First-principles data

transition-state theory on optB88-vdW//r²SCAN+rVV10 gives the reaction O-H* + Ru(EtCp)2 → O-Ru(EtCp)* + EtCpH (Ru(EtCp)2 = bis(ethylcyclopentadienyl)ruthenium) at a full inhibitor layer of benzoic acid (bound by PhCOOH + OH* → C7H5O2* + H2O; 0.7 per nm²) on SiOCH, modeled as methylated amorphous SiO2 with 2.8 Si-CH3 and 1.4 OH per nm² (1.45 nm² surface unit cell, gas-phase pressure of 10 Pa) (remark: not checked against measurements; one patch of a glass that a learned potential made; the separated products may be too high; the slab may have a lower form; with estimated vibrations) an E_a,des of the gaseous product at 250 °C (Arrhenius) of 1.37 eV and a log10 of the rate coefficient for desorption of the gaseous product in s⁻¹ at 250 °C of 6.0.
CCSD(T)//ωB97X-D3(BJ) gives the gas-phase dissociative ionization e⁻ + AsH2(OiPr) → AsH(OiPr)⁺ + H + 2 e⁻ (remark: not checked against measurements) a thermochemical onset at 0 K of 10.60 eV.
RPBE//PBE0-D3(BJ) gives the gas-phase reaction MoHCp(CO)3 → MoCp(CO)3 + H (remark: not checked against measurements) a ΔH_rxn at 298 K of 258.3 kJ mol⁻¹.
rev-vdW-DF2 on r²SCAN+rVV10 geometries gives single Ru atom on freestanding monolayer h-BN with a tetravacancy (one N and its three nearest neighbours missing) (remark: the same calculation in r2SCAN+rVV10 missed its lab check) an adsorption energy at the most stable site, relative to the isolated atom (positive = bound) of 7.83 eV and a ΔE at the most stable site, relative to an adatom on the defect-free sheet of -6.68 eV.
ωB97X-D3(BJ) predicts that gaseous AuH (name: gold monohydride) has a Hirshfeld partial charge on gold of 0.05 e and a Hirshfeld partial charge on hydrogen of -0.05 e.
transition-state theory on rev-vdW-DF2//r²SCAN+rVV10 gives the reaction Mo(NtBu)2(NMe2)* + H2 → MoH(NtBu)(NHtBu)(NMe2)* on AlN(0001), with NH2 on three in four of the top Al atoms and NH3 on the rest, carrying the product of N-H* + Mo(NtBu)2(NMe2)2 → N-Mo(NtBu)2(NMe2)* + HNMe2 (1.00 nm² cell, gas at 10 Pa) (remark: not checked against measurements; the polar slab has an unscreened field; the precursor's own reaction is doubtful; with estimated vibrations) a base-10 logarithm of the unimolecular rate constant from the adsorbed state in s⁻¹ at 250 °C of -7.7.
PBEsol ΔSCF on HSE06 geometries predicts that a Ga atom (bonded to 4 N at 1.94 to 1.97 Å; 4.9 Å from the defect's centre; 5.9 Å into the GaN from the interface at the Ga face (0001) of GaN) at interstitial H (charge -1; 5.2 Å into the GaN from the interface at the Ga face (0001) of GaN) in a stack of SiO2/GaN (polar faces) (remark: atoms' shifts narrowly missed their lab check; one small model of the interface) has a Ga 2p core-level shift relative to the mean binding energy inside defect-free GaN of -0.29 eV, a Ga 2p initial-state shift with respect to the average binding energy in the interior of the GaN without the defect of -0.30 eV and a final-state contribution to the Ga 2p binding-energy shift relative to the mean line inside defect-free GaN of 0.01 eV.
r2SCAN gives a freestanding 0.73 nm (111) film of cubic Mo (Im-3m) (slab of 8 atomic layers, ordered F adlayer (5.8 atoms/nm²) on the top surface, 300 K, transport along [10-1], projected onto atomic spheres) a ballistic conductance projected onto the F adsorbate, normalized to the total of 0.4 %, a G_layer/G_total (ballistic, layer 1 from the top) of 13.1 %, a G_layer/G_total (ballistic, layer 2 from the top) of 6.2 %, a G_layer/G_total (ballistic, layer 3 from the top) of 13.4 %, a G_layer/G_total (ballistic, layer 4 from the top) of 5.1 % and a G_layer/G_total (ballistic, layer 5 from the top) of 10.0 %.
harmonic transition-state theory on r²SCAN+rVV10//rev-vdW-DF2 gives the surface reaction WO(OH)Cl2_ads → WO2Cl2_ads + H_ads on single-crystal W(110) (remark: the same calculation in rev-vdW-DF2 missed its lab check on barriers) a decadic logarithm of the forward rate coefficient in s⁻¹ at 200 °C of 7.7, a decadic logarithm of the forward rate coefficient in s⁻¹ at 300 °C of 8.5 and a decadic logarithm of the forward rate coefficient in s⁻¹ at 400 °C of 9.1.
LAK on r²SCAN geometries predicts that an O atom (neighbours Zn at 1.85 Å (which has 3 O), In at 2.09 Å (5 O), Zn at 2.10 Å (4 O), Zn at 2.22 Å (4 O); 2.76 Å from the defect) at an O vacancy (charge 0; the missing O was bonded to 2 In and 3 Zn; nearest metals Zn at 1.7 Å, In at 2.0 Å, Zn at 2.2 Å, Zn at 2.6 Å and In at 2.6 Å) in amorphous InZnO_x (In/Zn = 1/1) (remark: such values missed their lab check; a learned potential made the glass) has an electric quadrupole coupling constant C_Q of the O-17 nucleus of -1.08 MHz and an asymmetry η_Q of the quadrupole coupling tensor of 0.65.
r2SCAN predicts that a Zn atom (bonded to 4 O; 3.64 Å from the defect) at an O vacancy (charge 0; the missing O was bonded to 2 In and 1 Ga; nearest metals Ga at 1.7 Å, In at 2.0 Å, In at 2.5 Å, Zn at 2.9 Å and In at 3.0 Å) in amorphous InGaZnO4 (cooled at 270 K/ps) (remark: not checked against measurements; a learned potential made the glass; with the core hole its sign may differ) has an initial-state contribution to the Zn 1s binding energy shift from the average over Zn atoms in the defect-free film of 0.72 eV and a Zn 1s binding energy shift in the initial-state approximation, relative to the same atom without the defect of 0.08 eV.
rev-vdW-DF2 gives single Pt atom on unsupported 1H-phase TaS2 monolayer with one Ta atom removed (where the atom settles on the sheet) (remark: the same calculation in r2SCAN+rVV10 missed its lab check) an out-of-plane distance from the centre plane of the sheet of 0.24 angstrom.
r2SCAN predicts that Hf on Ti's site in amorphous Ti42C17N41 (mean over sites) (remark: not checked against measurements; a learned potential made the glass; sites were chosen for an easy hop of the host's atom) has an energy barrier for hopping into an adjacent Ti vacancy of 1.21 eV.
LDA on r²SCAN geometries gives the deformation-type intrinsic stacking fault (I2) on (0001) in hexagonal OZn (P63mc) (remark: the same calculation in r2SCAN missed its lab check) a fault energy per unit area of 51.5 mJ/m².
transition-state theory on ωB97M-V//r²SCAN+rVV10 predicts that the reaction O-H* + HfCp(NMe2)3 → O-Hf(C5H5)(NMe2)2* + HNMe2 (HfCp(NMe2)3 = (cyclopentadienyl)tris(dimethylamido)hafnium) at a full inhibitor layer of butyltrihydroxysilane (bound by Si(nBu)(OH)3 + OH* → SiC4H11O3* + H2O; 4.2 per nm²), less one molecule per cell, on amorphous HfO2 with 6.7 OH per nm² (1.19 nm² cell, gas at 10 Pa) (remark: not checked against measurements; a lower path may exist; from a constrained structure, not a true saddle; one patch of a glass that a learned potential made; the final products' energy is unknown; the reference layer relaxed to a lower form; with estimated vibrations) has a log10 of net reaction events per site per second at 150 °C, disregarding competing reactions of -46.0, a log10 of net reaction events per site per second at 250 °C, disregarding competing reactions of -38.6 and a log10 of net reaction events per site per second at 350 °C, disregarding competing reactions of -33.5.
r²SCAN + T-matrix and Boltzmann transport gives a Re dopant on an In site (Re_In) in InP (N_defect = 1E+20 cm-3, zero defect charge) (remark: this method missed its lab check) a mean phonon scattering rate at 0.5 THz due solely to defect-induced IFC changes of 0.0095 ns⁻¹, a mean phonon scattering rate at 1 THz due solely to defect-induced IFC changes of 0.35 ns⁻¹, a mean phonon scattering rate at 1.5 THz due solely to defect-induced IFC changes of 8.9 ns⁻¹, a mean phonon scattering rate at 2 THz due solely to defect-induced IFC changes of 40 ns⁻¹ and a mean phonon scattering rate at 3 THz due solely to defect-induced IFC changes of 72 ns⁻¹.
PBE0-D3(BJ)//ωB97X-D3(BJ) predicts that the gas-phase dissociation InBr3(NHMe2) → InBr3 + HNMe2 (remark: not checked against measurements) has a bond dissociation energy D_0 of 1.40 eV.
a collision-limit estimate on ωB97M-V//PBE0-D3(BJ) gives the gas-phase reaction LiEt → Li + Et (remark: not checked against measurements) an upper bound on log10(k∞/s⁻¹) at 200 °C of -2.8, an upper bound on log10(k∞/s⁻¹) at 300 °C of 0.6 and an upper bound on log10(k∞/s⁻¹) at 400 °C of 2.9.
LDA gives polar Pca2₁ ZrO2 containing In on 6.25% of cation sites together with compensating O-site vacancies on 1.56% of O sites (stress-free, one Zr30In2O63 SQS, homogeneous ferroelectric reversal along the tetragonal-mediated path) (remark: not checked against measurements) a polarisation switching barrier of 26.4 meV per formula unit, a relative energy of the reversed state (initial state = 0, dopants not redistributed) of 1.3 meV per formula unit and a P_sp (half the switching charge along c) of 51.9 μC/cm².
LDA predicts that BaTiO3 (perovskite) ((001)-oriented film under -2% biaxial strain, space group P4mm, pseudocubic axes with a ≤ b, single domain, 0 K, constant strain) (remark: the same calculation in r2SCAN+rVV10 missed its lab check; the cell is polar, so this may be a frozen ferroelectric's response) has a Tr(ε_static)/3 of 88.7, a zero-frequency dielectric constant for E ⊥ film plane of 26.9, a static ε_r (E ∥ a) of 120, a static permittivity in the b direction of 120 and a static k value in the c direction of 26.9.
r2SCAN gives an O atom (bonded to 1 In and 2 Zn; to 2 In and 2 Zn without the defect; 2.57 Å from the defect) at an O vacancy (charge 0; the missing O was bonded to 3 In and 1 Zn; nearest metals Zn at 1.5 Å, In at 2.0 Å, In at 2.4 Å, In at 2.7 Å and In at 3.4 Å) in non-crystalline In–Ga–Zn oxide with [In]:[Ga]:[Zn] = 3:1:2 (remark: such values missed their lab check; a learned potential made the glass; includes a lasting rearrangement of the glass) an electric quadrupole coupling constant C_Q of the O-17 nucleus of -3.77 MHz and an asymmetry η_Q of the quadrupole coupling tensor of 0.88.
r²SCAN-D4//ωB97X-D3(BJ) predicts that the gas-phase dissociative electron attachment e⁻ + MoMe3 → MoMe2 + CH3⁻ (remark: not checked against measurements) has a thermochemical onset at 0 K of 2.51 eV.
HSE06 gives C on N's site next to C on N's site in Si2N2O (Cmc21) (charge +1, spin 1/2, about C1 symmetry, nucleus: C with 3 Si at 1.82 to 1.87 Å, part of the defect and with the most spin) (remark: this charge is never the stable one) an A_iso(¹³C) of 48.1 MHz, a dipolar ¹³C hyperfine coupling constant T (A∥ = a_iso + 2T) of 59.9 MHz, an atomic spin population (Voronoi partitioning) of 0.642 electrons, a s-projected spin magnetization within the atom's PAW sphere of 0.017 electrons and a p-orbital spin population in the atom's PAW sphere of 0.297 electrons.
r²SCAN-D4//ωB97X-D3(BJ) predicts that the gas-phase ion-pair formation e⁻ + GaMe(OMe) → Ga(OMe)⁺ + CH3⁻ + e⁻ (remark: not checked against measurements) has a thermochemical onset at 0 K of 9.99 eV.
r²SCAN-D4//ωB97X-D3(BJ) predicts that the gas-phase ion-pair formation e⁻ + Ga(tBu)3 → Ga(tBu)2⁻ + tBu⁺ + e⁻ (remark: not checked against measurements) has a thermochemical onset at 0 K of 7.88 eV.
B3LYP-D4/C-PCM gives the first intermediate in the aqueous cleavage of the Ge-Ge bond of GeF3-GeH3 (a cluster model of germanium) by water (3 further explicit waters, in pure water, associative path; at this point: adduct) a Ge–Ge_LG distance (LG: leaving group) of 2.447 angstrom, a Ge–O bond distance (new bond) of 2.090 angstrom and an angle between the newly bound group and the leaving group at the reaction center of 93 degrees.
ωB97X-D3(BJ) predicts that gaseous InF2⁺ (singlet, cation of: indium difluoride) has a Hirshfeld partial charge on indium of 1.39 e and a Hirshfeld charge per F atom of -0.20 e.
PBE0-D3(BJ)/SMD//B3LYP-D4 with no outer waters predicts that the aqueous conversion of [Sn(C3H4N2)(H2O)3]²⁺ (distorted seesaw, singlet, ligand bound by 1 ring N, protonated at ring N) to [Sn(C3H4N2)(H2O)2]²⁺ (trigonal pyramidal, singlet, ligand bound by 1 ring N, protonated at ring N) (balanced by liquid water; ligand, in any protonation state: pyrazole) (remark: not checked against measurements) has a standard ΔG at 25 °C of 12.1 kJ mol⁻¹.
PBE0-D3(BJ)//ωB97X-D3(BJ) predicts that the gas-phase silylation reaction SiH2Cl2 + SiH4 → SiH3SiH2Cl + HCl (remark: not checked against measurements) has a heat of reaction ΔH at 298 K of 86.7 kJ mol⁻¹.
harmonic transition-state theory on RPBE//rev-vdW-DF2 predicts that the reaction TaCp(CO)4* → TaCp(CO)3* + CO* on Al-terminated Al3Ta(110) precovered with 17.2 Al per nm² (1.86 nm² surface supercell) (remark: may be too fast, as any rise to the separated fragments isn't counted) has a log10 of the reactive sticking probability at 300 °C of -21.2.
r²SCAN+rVV10 gives a Pca2_1 ZrO2 (001) slab in vacuum (6 cation layers) (polar axis [001], coverage of 1 H2O per 27 Å² on each face, with 1 H⁺ per 27 Å² shifted from the positive face to the negative face) (remark: not checked against measurements; rough, as the bare film leaves this phase) a cumulative H2O adsorption energy per cell on the initially bare film (negative if energetically favoured) of -3.536 eV.
rev-vdW-DF2 gives cyclo[CCCHCH(O)CHCH]* on Ru(10-15) (remark: this method missed its lab check) a formation energy w.r.t. H2O(g) + CH4(g) + H2(g) of 5.56 eV.